At the GGA-PBEsol level, the (001) surface of ThTlTe2Br in P2_1/m (thickness t = 9.1 Å) shows an electron affinity (EA) of 4.09 eV.
At the HISS+SOC level, a nanosheet of ZrS2I2 in C2/m (1-layer slab) shows an electron affinity (EA) of 4.27 eV.
At the HSEsol level, the (11-20) surface of CsICl6 in R-3m (thickness t = 10.0 Å) shows an electron affinity (EA) of 4.65 eV.
According to N12, the (010) surface of CsRbHOCl in Cm (thickness t = 8.6 Å) has an electron affinity (EA) of 1.39 eV.
According to r²SCAN, the (010) surface of BaO6Cl2 in Fdd2 (thickness t = 10.0 Å) has an electron affinity (EA) of 1.66 eV.
At the HSE12s+SOC level, the (100) surface of Cs2ZnSnTe4 in I-42m (13.5 Å film) shows an electron affinity (EA) of 3.69 eV.
According to HSE, the (100) surface of GaAl4PSb4 in Imm2 (thickness t = 6.4 Å) has an electron affinity (EA) of 4.76 eV.
At the r²SCAN level, the (110) surface of zircon-type holmium vanadate (thickness t = 7.5 Å) shows an electron affinity (EA) of 4.91 eV.
At the HSE level, the (11-20) surface of Li2MgZnN2 in R3m (thickness t = 8.7 Å) shows an electron affinity (EA) of 2.43 eV.
According to TASK, a nanosheet of MgTe (magnesium telluride) in R-3m (1-layer slab) has an electron affinity (EA) of 1.76 eV.
According to DFT-LDA, a sheet of HgI2 in I41/amd (2 layers) has an electron affinity (EA) of 4.74 eV.
According to r²SCAN, the (100) surface of RbK2NbO4 in I-42m (thickness t = 11.8 Å) has an electron affinity (EA) of 1.52 eV.
At the GGA-PBEsol level, the (110) surface of Li2CdGeS4 in Pmn2_1 (thickness t = 10.2 Å) shows an electron affinity (EA) of 3.34 eV.
According to r²SCAN, a thin (010)-oriented layer of MgCd4Se5 (thickness ≈ 9 Å, indexed as {110} in the underlying cubic cell, Te substituted for the outermost Se) has an electron affinity (EA) of 3.72 eV.
At the r²SCAN level, selenium on the phosphorus site in a sheet of CaPS3 (1 out of 6) (remark: doubtful: the cell's symmetry or starting geometry may have kept it from a lower structure) shows an electron affinity (EA) of 5.63 eV.
According to r2SCAN+D4, the (100) surface of K4AgCl5 in I4 (14.3 Å film) has an electron affinity (EA) of 1.85 eV.
At the r²SCAN level, the (11-20) surface of Tl2GeF6 (thallium hexafluorogermanate) in P-3m1 (thickness t = 5.8 Å) shows an electron affinity (EA) of 2.40 eV.
At the mBEEF level, a nanosheet of As2S2Se shows an electron affinity (EA) of 3.70 eV.
According to r2SCAN+rVV10, a sheet of Pt3NiO8 in R-3m (1 layer) has an electron affinity (EA) of 6.45 eV.
According to optB86b-vdW, a sheet of Hf2PtS3Se3 has an electron affinity (EA) of 4.86 eV.
According to r2SCAN+D3(BJ)-ATM, a neutral vacant selenium site (site 3 of 3) in a sheet of In3GaSe3S (cell size N_atoms = 32) (remark: doubtful) has an electron affinity (EA) of 4.34 eV.
According to MS0, a thin (100)-oriented layer of Mg3Hf2TiN6 (film thickness ~13 Å, plane indexed on the ordered lattice) has an electron affinity (EA) of 2.63 eV.
According to GGA-PBEsol, the (11-20) surface of HgGeSe in P3m1 (thickness t = 7.9 Å) has an electron affinity (EA) of 4.04 eV.
According to GGA-PBEsol, the (100) surface of BaAg2SiS2Te2 in C2 (thickness t = 14.2 Å) (remark: doubtful: the cells may differ in a second way, such as a distortion that only some of them made, so their differences needn't come from the stated change) has an electron affinity (EA) of 3.99 eV.
As measured, Bi2Te3 (R-3m) has an electron affinity of 5.2 eV. According to HISS, a nanosheet of Bi2Te3 (bismuth(III) telluride) in R3m (3 ML) (remark: doubtful) has an electron affinity (EA) of 4.49 eV.
At the DFT-LDA level, the (010) surface of Y2S2Se in Immm (thickness t = 10.7 Å) shows an electron affinity (EA) of 4.23 eV.
At the HSE level, a nanosheet of ZrS3 (zirconium trisulphide) shows an electron affinity (EA) of 4.60 eV.
At the DFT-LDA level, the (100) surface of In5P3Sb2 in C2 (thickness t = 19.4 Å) shows an electron affinity (EA) of 3.72 eV.
According to HSE, the (11-20) surface of InAlSbAs in P3m1 (thickness t = 17.3 Å) has an electron affinity (EA) of 4.01 eV.
According to HSE12s, a (100) film of K2CdSiTe4 (about 13 Å thick (on the ordered crystal's own axes)) has an electron affinity (EA) of 3.83 eV.
According to WC, the (110) surface of Al2GeS in I-42d (thickness t = 9.9 Å) has an electron affinity (EA) of 4.50 eV.
At the MS1 level, the (100) surface of YCuSTe in P21/c (12.4 Å film) shows an electron affinity (EA) of 3.43 eV.